Computed values

Q: What does r²SCAN+rVV10 give for tetragonal C<sub>14</sub>H<sub>12</sub>O<sub>8</sub>Zn<sub>2</sub> [I4<sub>1</sub>/a, tetragonal]?
A: The electron density-of-states effective mass is 4.5 m_e, the effective DOS N<sub>c</sub> (T = 300 K) is 2.4e+20 cm^-3, the energy of the next conduction band above the lowest one is 0.00 eV, the hole effective mass is 4.2 m_e, the hole DOS mass m<sub>dh</sub> is 7.4 m_e and the valence band effective density of states N<sub>v</sub> at 300 K is 5e+20 cm^-3.

Task: estimate the DFT (r2SCAN) result for monoclinic LaAuO<sub>3</sub> [P2<sub>1</sub>/m, monoclinic].
Answer: electron density-of-states effective mass 6.2 m_e, effective DOS N<sub>c</sub> (T = 300 K) 3.9e+20 cm^-3, energy of the next conduction band above the lowest one 0.72 eV, hole effective mass 2.1 m_e, hole DOS mass m<sub>dh</sub> 2.4 m_e and valence band effective density of states N<sub>v</sub> at 300 K 9.1e+19 cm^-3

Task: estimate the r²SCAN+rVV10 result for orthorhombic Rb<sub>2</sub>LiYSb<sub>2</sub> [Ibam, orthorhombic].
Answer: electron density-of-states effective mass 2.5 m_e, effective DOS N<sub>c</sub> (T = 300 K) 1e+20 cm^-3, energy of the next conduction band above the lowest one 0.24 eV, hole effective mass 0.81 m_e, hole DOS mass m<sub>dh</sub> 1.5 m_e and valence band effective density of states N<sub>v</sub> at 300 K 4.4e+19 cm^-3

Task: estimate the r²SCAN+rVV10 result for monoclinic K<sub>3</sub>La<sub>2</sub>InS<sub>6</sub> [C2/m, monoclinic].
Answer: electron density-of-states effective mass 2.1 m_e, effective DOS N<sub>c</sub> (T = 300 K) 7.8e+19 cm^-3, energy of the next conduction band above the lowest one 0.91 eV, hole effective mass 2.5 m_e, hole DOS mass m<sub>dh</sub> 3.4 m_e and valence band effective density of states N<sub>v</sub> at 300 K 1.6e+20 cm^-3

Task: estimate the DFT (r2SCAN) result for monoclinic GaTaO<sub>4</sub> [C2/m, monoclinic].
Answer: electron density-of-states effective mass 2.0 m_e, effective DOS N<sub>c</sub> (T = 300 K) 7.2e+19 cm^-3, energy of the next conduction band above the lowest one 0.18 eV, hole effective mass 11 m_e, hole DOS mass m<sub>dh</sub> 18 m_e and valence band effective density of states N<sub>v</sub> at 300 K 1.9e+21 cm^-3

Q: What does DFT (r2SCAN) give for K2SnF4 [Fdd2]?
A: The electron density-of-states effective mass is 2.1 m_e, the effective DOS N<sub>c</sub> (T = 300 K) is 7.4e+19 cm^-3, the energy of the next conduction band above the lowest one is 0.00 eV, the hole effective mass is 1.0 m_e, the hole DOS mass m<sub>dh</sub> is 1.2 m_e and the valence band effective density of states N<sub>v</sub> at 300 K is 3.3e+19 cm^-3.

Task: estimate the r²SCAN+U+rVV10 result for monoclinic RbPuTiCl<sub>6</sub> [C2/c, monoclinic].
Answer: electron density-of-states effective mass 13 m_e, effective DOS N<sub>c</sub> (T = 300 K) 1.2e+21 cm^-3, energy of the next same-spin conduction band above the lowest conduction band 0.00 eV, ΔE from CBM to opposite-spin CBM 1.71 eV, hole effective mass 31 m_e and hole DOS mass m<sub>dh</sub> 8.3 m_e

Task: estimate the r²SCAN+U result for monoclinic BaCaCrF<sub>7</sub> [P2<sub>1</sub>/c, monoclinic].
Answer: electron density-of-states effective mass 5.0 m_e, effective DOS N<sub>c</sub> (T = 300 K) 2.8e+20 cm^-3, energy of the next same-spin conduction band above the lowest conduction band 0.00 eV, ΔE from CBM to opposite-spin CBM 0.95 eV, hole DOS mass m<sub>dh</sub> 28 m_e and valence band effective density of states N<sub>v</sub> at 300 K 3.7e+21 cm^-3

Task: estimate the r²SCAN+U result for triclinic Mn<sub>3</sub>(SeO<sub>3</sub>)<sub>3</sub>·H<sub>2</sub>O [P-1, triclinic].
Answer: electron density-of-states effective mass 10 m_e, effective DOS N<sub>c</sub> (T = 300 K) 8.4e+20 cm^-3, energy of the next same-spin conduction band above the lowest conduction band 0.00 eV, hole effective mass 2.6 m_e, hole DOS mass m<sub>dh</sub> 3.5 m_e and valence band effective density of states N<sub>v</sub> at 300 K 1.6e+20 cm^-3

Q: What does r²SCAN+rVV10 give for RbAgNpCl6 [P-31c]?
A: The electron density-of-states effective mass is 8.3 m_e, the effective DOS N<sub>c</sub> (T = 300 K) is 6e+20 cm^-3, the energy of the next same-spin conduction band above the lowest conduction band is 0.00 eV, the ΔE from CBM to opposite-spin CBM is 0.52 eV, the hole effective mass is 9.1 m_e and the hole DOS mass m<sub>dh</sub> is 6.8 m_e.

Task: estimate the r²SCAN+rVV10 result for NaLi2NpI6 [R3].
Answer: electron density-of-states effective mass 20 m_e, effective DOS N<sub>c</sub> (T = 300 K) 2.3e+21 cm^-3, energy of the next same-spin conduction band above the lowest conduction band 0.05 eV, ΔE from CBM to opposite-spin CBM 0.81 eV, hole effective mass 7.9 m_e and hole DOS mass m<sub>dh</sub> 4.0 m_e

Task: estimate the r²SCAN+rVV10 result for orthorhombic RbKAuAs [Ama2, orthorhombic].
Answer: electron density-of-states effective mass 0.46 m_e, effective DOS N<sub>c</sub> (T = 300 K) 7.8e+18 cm^-3, energy of the next conduction band above the lowest one 0.43 eV, hole effective mass 2.6 m_e, hole DOS mass m<sub>dh</sub> 3.1 m_e and valence band effective density of states N<sub>v</sub> at 300 K 1.4e+20 cm^-3

Q: What does r²SCAN+U give for monoclinic NaNi(SO<sub>4</sub>)F·2H<sub>2</sub>O [P2<sub>1</sub>/m, monoclinic]?
A: The electron density-of-states effective mass is 21 m_e, the effective DOS N<sub>c</sub> (T = 300 K) is 2.3e+21 cm^-3, the energy of the next same-spin conduction band above the lowest conduction band is 0.14 eV, the hole effective mass is 6.8 m_e, the hole DOS mass m<sub>dh</sub> is 6.6 m_e and the valence band effective density of states N<sub>v</sub> at 300 K is 4.2e+20 cm^-3.

Task: estimate the DFT (r2SCAN) result for TlAc(BO3)2 [C2/c].
Answer: electron density-of-states effective mass 0.49 m_e, effective DOS N<sub>c</sub> (T = 300 K) 8.7e+18 cm^-3, energy of the next conduction band above the lowest one 1.59 eV, hole effective mass 2.9 m_e, hole DOS mass m<sub>dh</sub> 4.9 m_e and valence band effective density of states N<sub>v</sub> at 300 K 2.7e+20 cm^-3

Task: estimate the r²SCAN+rVV10 result for monoclinic Ba<sub>6</sub>Bi<sub>2</sub>AsN [P2<sub>1</sub>/c, monoclinic].
Answer: electron density-of-states effective mass 0.29 m_e, effective DOS N<sub>c</sub> (T = 300 K) 3.8e+18 cm^-3, energy of the next conduction band above the lowest one 0.03 eV, hole effective mass 0.98 m_e, hole DOS mass m<sub>dh</sub> 1.6 m_e and valence band effective density of states N<sub>v</sub> at 300 K 5.1e+19 cm^-3

Q: What does DFT (r2SCAN) give for tungsten bronze K<sub>2</sub>LaTa<sub>5</sub>O<sub>15</sub>?
A: The electron density-of-states effective mass is 2.6 m_e, the effective DOS N<sub>c</sub> (T = 300 K) is 1.1e+20 cm^-3, the energy of the next conduction band above the lowest one is 0.00 eV, the hole effective mass is 3.5 m_e, the hole DOS mass m<sub>dh</sub> is 6.0 m_e and the valence band effective density of states N<sub>v</sub> at 300 K is 3.7e+20 cm^-3.